Relaxed structures from a DFT study of the gas-phase ligand exchange WH3(O)Cl + BH3 → WH4(O) + BH2Cl

They can include metastable forms and fragments. Learned potentials proposed many of the starting structures.

The reactants' complex (1 B, 1 Cl, 6 H, 1 O and 1 W atoms, singlet), relaxed in ωB97X-D3(BJ):
10
pbc="F F F"
W 0.429 0.139 0.693
Cl 0.632 2.431 0.795
H -0.161 0.437 2.248
H -0.67 -0.93 1.399
H -0.181 -1.23 -0.466
O 1.86 -0.633 1.069
B -0.441 -0.266 -1.312
H 0.646 0.353 -1.422
H -0.872 -0.752 -2.307
H -1.243 0.452 -0.698

The reactants' complex (1 B, 1 Cl, 6 H, 1 O and 1 W atoms, singlet), relaxed in ωB97X-V:
10
pbc="F F F"
W 0.432 0.129 0.68
Cl 0.663 2.432 0.778
H -0.184 0.463 2.219
H -0.66 -0.937 1.399
H -0.167 -1.239 -0.473
O 1.861 -0.641 1.072
B -0.453 -0.272 -1.308
H 0.627 0.377 -1.376
H -0.862 -0.733 -2.323
H -1.258 0.422 -0.668

An intermediate (1 B, 1 Cl, 6 H, 1 O and 1 W atoms, singlet), relaxed in ωB97X-D3(BJ):
10
pbc="F F F"
W 0.452 -0.703 -0.254
Cl 0.06 1.415 -1.51
H 0.156 -1.217 1.334
H -0.33 -2.17 -0.005
H -0.393 -1.368 -1.572
O 2.031 -1.201 -0.47
B -0.472 1.383 0.337
H 0.528 0.84 0.924
H -1.392 0.572 0.381
H -0.64 2.448 0.834
